| Crystal | Case | Theory | Remark | Migration barrier of the pair of substitutional Co and a vacancy on Rh sites (along [-101]) [eV] | Migration barrier of the pair of substitutional Co and a vacancy on Rh sites (along [1-21]) [eV] | Migration barrier of the Co interstitial or interstitialcy (along [-101]) [eV] | Migration barrier of the Co interstitial or interstitialcy (along [1-21]) [eV] |
|---|---|---|---|---|---|---|---|
| Co interface diffusion at the Rh(111) ∥ β-Si3N4(0001) CSL interface | matched at 25:3 surface cells, rotated by 30°, Si3N4 strained by 2% and 2% | RPBE | the same calculation in r2SCAN missed its lab check; an idealized interface | 1.72 | 1.72 | 1.44 | 1.44 |